First-principles data

Q: What does DFT-PBEsol give for ZnLi2SiS4 (Pmn21)?
A: The static dielectric constant κ is 7.4.